formula & case & functional & result \\
\hline
Zn-substituted m-phase ZrO2 (P21/c) with a Zn cation fraction of 3.12% and a compensating O-vacancy fraction of 1.56% & clamped to the polar phase's (001) plane at 0% biaxial strain, in its own lowest orientation, one quasi-random Zr31ZnO63 cell & r²SCAN+rVV10 & effective coordination number of Zn 5.5; average bond distance of Zn to its bonded neighbors 2.121 Å; effective coordination number of Zr 6.6; average bond distance of Zr to its bonded neighbors 2.137 Å; effective coordination number of O 3.4; average bond distance of O to its bonded neighbors 2.137 Å \\
wz-Zn0.67Mg0.33O with Sn and compensating vacancies on 4.17% and 4.17% of the cation lattice sites, respectively & stress-free, one quasi-random Zn28Mg16Sn2O48 cell & r²SCAN+rVV10 & effective coordination number of Zn 4.0; average bond distance of Zn to its bonded neighbors 1.970 Å; effective coordination number of Mg 4.0; average bond distance of Mg to its bonded neighbors 1.972 Å; effective coordination number of Sn 4.8; average bond distance of Sn to its bonded neighbors 2.027 Å \\
Zn-substituted m-phase ZrO2 (P21/c) with a Zn cation fraction of 9.38% and a compensating O-vacancy fraction of 4.69% & stress-free, one quasi-random Zr29Zn3O61 cell & r²SCAN+rVV10 & effective coordination number of Zn 5.3; average bond distance of Zn to its bonded neighbors 2.101 Å; effective coordination number of Zr 6.5; average bond distance of Zr to its bonded neighbors 2.131 Å; effective coordination number of O 3.4; average bond distance of O to its bonded neighbors 2.130 Å \\
wurtzite ZnO & (0001) film at 0% biaxial strain & r²SCAN+rVV10 & effective coordination number of Zn 4.0; average bond distance of Zn to its bonded neighbors 1.967 Å; effective coordination number of O 4.0; average bond distance of O to its bonded neighbors 1.967 Å \\
wurtzite Zn0.67Mg0.33O with S on 2.08% of the anion sites & stress-free, one quasi-random Zn32Mg16O47S cell & r²SCAN+rVV10 & effective coordination number of Zn 3.9; average bond distance of Zn to its bonded neighbors 1.976 Å; effective coordination number of Mg 4.0; average bond distance of Mg to its bonded neighbors 1.964 Å; effective coordination number of O 4.0; average bond distance of O to its bonded neighbors 1.970 Å \\
(Li, Al)-codoped w-ZnO with Li on 16.7% and Al on 16.7% of cation sites & stress-free, one quasi-random Zn32Li8Al8O48 cell & r²SCAN+rVV10 & effective coordination number of Zn 3.8; average bond distance of Zn to its bonded neighbors 1.956 Å; effective coordination number of Li 3.7; average bond distance of Li to its bonded neighbors 1.935 Å; effective coordination number of Al 3.9; average bond distance of Al to its bonded neighbors 1.782 Å \\
calcium-doped ZnO, hexagonal BN-like polymorph with planarity enforced, 8.33% cation-site doping & stress-free, one quasi-random Zn44Ca4O48 cell & r²SCAN+rVV10 & effective coordination number of Zn 4.4; average bond distance of Zn to its bonded neighbors 2.028 Å; effective coordination number of Ca 4.9; average bond distance of Ca to its bonded neighbors 2.225 Å; effective coordination number of O 4.4; average bond distance of O to its bonded neighbors 2.039 Å \\
(Na, In)-codoped w-ZnO with Na on 4.17% and In on 4.17% of cation sites & stress-free, one quasi-random Zn44Na2In2O48 cell & r²SCAN+rVV10 & effective coordination number of Zn 4.0; average bond distance of Zn to its bonded neighbors 1.968 Å; effective coordination number of Na 4.0; average bond distance of Na to its bonded neighbors 2.196 Å; effective coordination number of In 4.0; average bond distance of In to its bonded neighbors 2.060 Å \\
(Zn, Zr)-codoped w-Al0.75Sc0.25N with Zn on 4.17% and Zr on 4.17% of cation sites & stress-free, one quasi-random Al32Sc12Zr2Zn2N48 cell & r²SCAN+rVV10 & effective coordination number of Zn 3.9; average bond distance of Zn to its bonded neighbors 2.044 Å; effective coordination number of N 3.8; average bond distance of N to its bonded neighbors 1.942 Å \\
magnesium-doped ZnO, hexagonal BN-like polymorph with planarity enforced, 33.3% cation-site doping & clamped to the wurtzite phase's (0001) plane at 0% biaxial strain, one quasi-random Zn32Mg16O48 cell & r²SCAN+rVV10 & effective coordination number of Zn 3.3; average bond distance of Zn to its bonded neighbors 1.886 Å; effective coordination number of Mg 3.9; average bond distance of Mg to its bonded neighbors 1.917 Å; effective coordination number of O 3.4; average bond distance of O to its bonded neighbors 1.896 Å \\
rs-ZnO with 25 cation% Cd & stress-free, one quasi-random Zn36Cd12O48 cell & r²SCAN+rVV10 & effective coordination number of Zn 5.8; average bond distance of Zn to its bonded neighbors 2.142 Å; effective coordination number of Cd 5.9; average bond distance of Cd to its bonded neighbors 2.283 Å; effective coordination number of O 5.7; average bond distance of O to its bonded neighbors 2.169 Å \\
w-ZnS & stress-free & r²SCAN+rVV10 & effective coordination number of Zn 4.0; average bond distance of Zn to its bonded neighbors 2.326 Å; effective coordination number of S 4.0; average bond distance of S to its bonded neighbors 2.326 Å \\
wz-ZnO with Ga and compensating vacancies on 8.33% and 4.17% of the cation lattice sites, respectively & stress-free, one quasi-random Zn42Ga4O48 cell & r²SCAN+rVV10 & effective coordination number of Zn 4.0; average bond distance of Zn to its bonded neighbors 1.964 Å; effective coordination number of Ga 3.9; average bond distance of Ga to its bonded neighbors 1.854 Å; effective coordination number of O 3.8; average bond distance of O to its bonded neighbors 1.951 Å \\
wurtzite ZnO with 25% Cd on the cation sublattice & (0001) film at -1% biaxial strain, one quasi-random Zn36Cd12O48 cell & r²SCAN+rVV10 & effective coordination number of Zn 4.0; average bond distance of Zn to its bonded neighbors 1.967 Å; effective coordination number of Cd 4.0; average bond distance of Cd to its bonded neighbors 2.171 Å; effective coordination number of O 3.8; average bond distance of O to its bonded neighbors 1.998 Å \\
wurtzite Zn0.67Mg0.33O with 6.25% uncompensated vacancies on the oxygen sublattice & stress-free, one quasi-random Zn32Mg16O45 cell & r²SCAN+rVV10 & effective coordination number of Zn 3.6; average bond distance of Zn to its bonded neighbors 1.976 Å; effective coordination number of Mg 4.0; average bond distance of Mg to its bonded neighbors 1.956 Å; effective coordination number of O 4.0; average bond distance of O to its bonded neighbors 1.968 Å \\
zinc blende ZnO doped with 16.7% Mg on the cation sites & stress-free, one quasi-random Zn40Mg8O48 cell & r²SCAN+rVV10 & effective coordination number of Zn 4.0; average bond distance of Zn to its bonded neighbors 1.968 Å; effective coordination number of Mg 4.0; average bond distance of Mg to its bonded neighbors 1.957 Å; effective coordination number of O 4.0; average bond distance of O to its bonded neighbors 1.966 Å \\
germanium-doped zinc blende Zn0.67Mg0.33O, 2.08% of cation sites, with vacancy compensation on 2.08% of cation sites & stress-free, one quasi-random Zn30Mg16GeO48 cell & r²SCAN+rVV10 & effective coordination number of Zn 3.9; average bond distance of Zn to its bonded neighbors 1.968 Å; effective coordination number of Mg 4.0; average bond distance of Mg to its bonded neighbors 1.956 Å; effective coordination number of Ge 4.0; average bond distance of Ge to its bonded neighbors 1.772 Å \\
wz-ZnO with Ga and compensating vacancies on 4.17% and 2.08% of the cation lattice sites, respectively & stress-free, one quasi-random Zn45Ga2O48 cell & r²SCAN+rVV10 & effective coordination number of Zn 4.0; average bond distance of Zn to its bonded neighbors 1.965 Å; effective coordination number of Ga 4.0; average bond distance of Ga to its bonded neighbors 1.858 Å; effective coordination number of O 3.9; average bond distance of O to its bonded neighbors 1.959 Å \\
rs-ZnO with 33.3 cation% Mg & stress-free, one quasi-random Zn32Mg16O48 cell & r²SCAN+rVV10 & effective coordination number of Zn 6.0; average bond distance of Zn to its bonded neighbors 2.125 Å; effective coordination number of Mg 6.0; average bond distance of Mg to its bonded neighbors 2.103 Å; effective coordination number of O 6.0; average bond distance of O to its bonded neighbors 2.117 Å \\
rock salt ZnO with Sr on 4.17% of the cation sites & stress-free, one quasi-random Zn46Sr2O48 cell & r²SCAN+rVV10 & effective coordination number of Zn 5.9; average bond distance of Zn to its bonded neighbors 2.133 Å; effective coordination number of Sr 6.0; average bond distance of Sr to its bonded neighbors 2.349 Å; effective coordination number of O 5.8; average bond distance of O to its bonded neighbors 2.138 Å \\
beryllium-doped Zn0.67Mg0.33O, hexagonal BN-like polymorph with planarity enforced, 16.7% cation-site doping & stress-free, one quasi-random Zn24Mg16Be8O48 cell & r²SCAN+rVV10 & effective coordination number of Zn 4.3; average bond distance of Zn to its bonded neighbors 2.006 Å; effective coordination number of Mg 4.5; average bond distance of Mg to its bonded neighbors 2.006 Å; effective coordination number of Be 2.9; average bond distance of Be to its bonded neighbors 1.636 Å \\
layered hexagonal phase of ZnO with titanium on 2.08% of the cation sites and a compensating cation-vacancy concentration of 2.08% of those sites, constrained to stay flat & stress-free, one quasi-random Zn46TiO48 cell & r²SCAN+rVV10 & effective coordination number of Zn 4.4; average bond distance of Zn to its bonded neighbors 2.019 Å; effective coordination number of Ti 4.5; average bond distance of Ti to its bonded neighbors 1.890 Å; effective coordination number of O 4.3; average bond distance of O to its bonded neighbors 2.015 Å \\
wurtzite ZnO with 8.33% Be on the cation sublattice & (0001) film at 0% biaxial strain, one quasi-random Zn44Be4O48 cell & r²SCAN+rVV10 & effective coordination number of Zn 4.0; average bond distance of Zn to its bonded neighbors 1.964 Å; effective coordination number of Be 4.0; average bond distance of Be to its bonded neighbors 1.689 Å; effective coordination number of O 3.8; average bond distance of O to its bonded neighbors 1.921 Å \\
wurtzite ZnO with 50% Cd on the cation sublattice & stress-free, one quasi-random Zn24Cd24O48 cell & r²SCAN+rVV10 & effective coordination number of Zn 4.0; average bond distance of Zn to its bonded neighbors 1.977 Å; effective coordination number of Cd 4.0; average bond distance of Cd to its bonded neighbors 2.182 Å; effective coordination number of O 3.7; average bond distance of O to its bonded neighbors 2.053 Å \\
wz-Zn0.67Mg0.33O with Ce and compensating vacancies on 4.17% and 4.17% of the cation lattice sites, respectively & stress-free, one quasi-random Zn28Mg16Ce2O48 cell & r²SCAN+rVV10 & effective coordination number of Zn 4.0; average bond distance of Zn to its bonded neighbors 1.970 Å; effective coordination number of Mg 4.0; average bond distance of Mg to its bonded neighbors 1.972 Å; effective coordination number of Ce 4.4; average bond distance of Ce to its bonded neighbors 2.173 Å \\
wurtzite ZnO with Mg on 41.7% of the cation sites & stress-free, one quasi-random Zn28Mg20O48 cell & r²SCAN+rVV10 & effective coordination number of Zn 4.0; average bond distance of Zn to its bonded neighbors 1.972 Å; effective coordination number of Mg 4.0; average bond distance of Mg to its bonded neighbors 1.962 Å; effective coordination number of O 4.0; average bond distance of O to its bonded neighbors 1.968 Å \\
(Na, Ga)-codoped w-ZnO with Na on 16.7% and Ga on 16.7% of cation sites & stress-free, one quasi-random Zn32Na8Ga8O48 cell & r²SCAN+rVV10 & effective coordination number of Zn 3.8; average bond distance of Zn to its bonded neighbors 1.961 Å; effective coordination number of Na 3.9; average bond distance of Na to its bonded neighbors 2.192 Å; effective coordination number of Ga 3.9; average bond distance of Ga to its bonded neighbors 1.862 Å \\
rock salt ZnO with uncompensated vacancies on 4.17% of the O sites & stress-free, Zn48O46 cell & r²SCAN+rVV10 & effective coordination number of Zn 5.7; average bond distance of Zn to its bonded neighbors 2.127 Å; effective coordination number of O 6.0; average bond distance of O to its bonded neighbors 2.126 Å \\